Simulation summary

formula & system & theory & remark & result \\
\hline
gaseous CdBr & name: cadmium monobromide & binary-encounter-Bethe (BEB) theory on Hartree-Fock orbitals with an ωB97M-V threshold & not checked against measurements & peak total electron-impact ionization cross section 8.68 Å²; electron energy at the peak of the ionization cross section 63 eV \\
gaseous Ni(EtCp) & name: (ethylcyclopentadienyl)nickel & binary-encounter-Bethe (BEB) theory on Hartree-Fock orbitals with an ωB97M-V threshold & not checked against measurements; Hartree-Fock's electronic state may differ from DFT's & peak total electron-impact ionization cross section 19.1 Å²; electron energy at the peak of the ionization cross section 82 eV \\
gaseous SeMe(iPr) & name: isopropyl(methyl)selenium & binary-encounter-Bethe (BEB) theory on Hartree-Fock orbitals with an ωB97M-V threshold & not checked against measurements & peak total electron-impact ionization cross section 15.5 Å²; electron energy at the peak of the ionization cross section 68 eV \\
gaseous In(acac)3 & name: tris(acetylacetonato)indium & binary-encounter-Bethe (BEB) theory on Hartree-Fock orbitals with an ωB97M-V threshold & not checked against measurements & peak total electron-impact ionization cross section 45.2 Å²; electron energy at the peak of the ionization cross section 84 eV \\
gaseous AgO & name: silver monoxide & binary-encounter-Bethe (BEB) theory on Hartree-Fock orbitals with an ωB97M-V threshold & not checked against measurements; Hartree-Fock's electronic state may differ from DFT's & peak total electron-impact ionization cross section 6.59 Å²; electron energy at the peak of the ionization cross section 93 eV \\
gaseous PdF4 & name: palladium tetrafluoride & binary-encounter-Bethe (BEB) theory on Hartree-Fock orbitals with an ωB97M-V threshold & not checked against measurements; its ionization threshold is unsure; Hartree-Fock's electronic state may differ from DFT's & peak total electron-impact ionization cross section 7.23 Å²; electron energy at the peak of the ionization cross section 127 eV \\
gaseous WOCl4(OH2) & name: aquatetrachlorooxotungsten & binary-encounter-Bethe (BEB) theory on Hartree-Fock orbitals with an ωB97M-V threshold & not checked against measurements; Hartree-Fock's electronic state may differ from DFT's & peak total electron-impact ionization cross section 18.6 Å²; electron energy at the peak of the ionization cross section 78 eV \\
gaseous InMe(dmp) & name: (3-dimethylaminopropyl)(methyl)indium & binary-encounter-Bethe (BEB) theory on Hartree-Fock orbitals with an ωB97M-V threshold & not checked against measurements & peak total electron-impact ionization cross section 22.7 Å²; electron energy at the peak of the ionization cross section 74 eV \\
gaseous GaH(OEt) & name: ethoxohydridogallium & binary-encounter-Bethe (BEB) theory on Hartree-Fock orbitals with an ωB97M-V threshold & not checked against measurements & peak total electron-impact ionization cross section 10.2 Å²; electron energy at the peak of the ionization cross section 79 eV \\
gaseous W(CF3)Cl5 & name: pentachloro(trifluoromethyl)tungsten & binary-encounter-Bethe (BEB) theory on Hartree-Fock orbitals with an ωB97M-V threshold & not checked against measurements; Hartree-Fock's electronic state may differ from DFT's & peak total electron-impact ionization cross section 21.6 Å²; electron energy at the peak of the ionization cross section 84 eV \\
gaseous NiFCl & name: chlorofluoronickel & binary-encounter-Bethe (BEB) theory on Hartree-Fock orbitals with an ωB97M-V threshold & not checked against measurements; Hartree-Fock's electronic state may differ from DFT's & peak total electron-impact ionization cross section 6.59 Å²; electron energy at the peak of the ionization cross section 92 eV \\
gaseous HfO(OH)2 & name: dihydroxooxohafnium & binary-encounter-Bethe (BEB) theory on Hartree-Fock orbitals with an ωB97M-V threshold & not checked against measurements; Hartree-Fock's electronic state may differ from DFT's & peak total electron-impact ionization cross section 9.41 Å²; electron energy at the peak of the ionization cross section 89 eV \\
gaseous MgCpH & name: (cyclopentadienyl)hydridomagnesium & binary-encounter-Bethe (BEB) theory on Hartree-Fock orbitals with an ωB97M-V threshold & not checked against measurements & peak total electron-impact ionization cross section 13.7 Å²; electron energy at the peak of the ionization cross section 67 eV \\
gaseous Ru(CO)4(PMe3) & name: tetracarbonyl(trimethylphosphine)ruthenium & binary-encounter-Bethe (BEB) theory on Hartree-Fock orbitals with an ωB97M-V threshold & not checked against measurements; Hartree-Fock's electronic state may differ from DFT's & peak total electron-impact ionization cross section 26.8 Å²; electron energy at the peak of the ionization cross section 84 eV \\
gaseous BEt3 & name: triethylborane & binary-encounter-Bethe (BEB) theory on Hartree-Fock orbitals with an ωB97M-V threshold & not checked against measurements & peak total electron-impact ionization cross section 18.9 Å²; electron energy at the peak of the ionization cross section 74 eV \\
gaseous Hf(GeH3)Cl3 & name: trichloro(germyl)hafnium & binary-encounter-Bethe (BEB) theory on Hartree-Fock orbitals with an ωB97M-V threshold & not checked against measurements; Hartree-Fock's electronic state may differ from DFT's & peak total electron-impact ionization cross section 16.9 Å²; electron energy at the peak of the ionization cross section 68 eV \\
gaseous SnCl4(PH3) & name: tetrachloro(phosphine)tin & binary-encounter-Bethe (BEB) theory on Hartree-Fock orbitals with an ωB97M-V threshold & not checked against measurements & peak total electron-impact ionization cross section 19.6 Å²; electron energy at the peak of the ionization cross section 68 eV \\
gaseous InF3(thf) & name: trifluoro(tetrahydrofuran)indium & binary-encounter-Bethe (BEB) theory on Hartree-Fock orbitals with an ωB97M-V threshold & not checked against measurements & peak total electron-impact ionization cross section 16.2 Å²; electron energy at the peak of the ionization cross section 100 eV \\
gaseous AlF(OH)2 & name: fluorodihydroxoaluminium & binary-encounter-Bethe (BEB) theory on Hartree-Fock orbitals with an ωB97M-V threshold & not checked against measurements & peak total electron-impact ionization cross section 6.58 Å²; electron energy at the peak of the ionization cross section 98 eV \\
gaseous SnF2Br2 & name: dibromodifluorotin & binary-encounter-Bethe (BEB) theory on Hartree-Fock orbitals with an ωB97M-V threshold & not checked against measurements & peak total electron-impact ionization cross section 11.4 Å²; electron energy at the peak of the ionization cross section 78 eV \\
gaseous Mo(C6H6)2 & name: bis(benzene)molybdenum & binary-encounter-Bethe (BEB) theory on Hartree-Fock orbitals with an ωB97M-V threshold & not checked against measurements; Hartree-Fock's electronic state may differ from DFT's & peak total electron-impact ionization cross section 35.7 Å²; electron energy at the peak of the ionization cross section 67 eV \\
gaseous TiMe3 & name: trimethyltitanium & binary-encounter-Bethe (BEB) theory on Hartree-Fock orbitals with an ωB97M-V threshold & not checked against measurements; Hartree-Fock's electronic state may differ from DFT's & peak total electron-impact ionization cross section 13.4 Å²; electron energy at the peak of the ionization cross section 71 eV \\
gaseous CF3CHO & name: trifluoroacetaldehyde & binary-encounter-Bethe (BEB) theory on Hartree-Fock orbitals with an ωB97M-V threshold & - & peak total electron-impact ionization cross section 7.11 Å² \\
gaseous PtOF2 & name: difluorooxoplatinum & binary-encounter-Bethe (BEB) theory on Hartree-Fock orbitals with an ωB97M-V threshold & not checked against measurements; Hartree-Fock's electronic state may differ from DFT's & peak total electron-impact ionization cross section 7.54 Å²; electron energy at the peak of the ionization cross section 110 eV \\